compound & space group & method & remark & result \\
\hline
MgAl$_2$GeO$_6$ & R3, No. 146 & PBEsol & - & electron band mass 0.39 mₑ \\
Cd$_2$Zn$_2$STe$_2$Se & Pm, No. 6 & PET-MAD-S 1.6 (machine-learned potential) & - & incompressibility 49 GPa \\
RbClF & I4/mmm, No. 139 & PBEsol+D3(BJ) & - & incompressibility 30 GPa \\
Sc6CuP2 & P-62m & LDA & doubtful & formation energy from the elements -0.8 eV per atom \\
YLuH4S4Cl2 & Pm & AM05 & - & V/N 18 Å³ per atom \\
intermetallic V$_2$In & I4/mmm, No. 139 & HSE06 & without LO-TO splitting & highest phonon wavenumber at q = 0 (without LO–TO splitting) 328 cm^-1 \\
Sn$_2$Pb$_2$CGe$_3$ & Pmm2, No. 25 & HSE06 & - & calculated bandgap 0.0 eV \\
intermetallic MgSc$_2$Ir & Fm$\bar{3}$m, No. 225 & r2SCAN & - & λ$_{ep}$ 0.484; electronic mean free path ℓ at 300 K 3.013 nm \\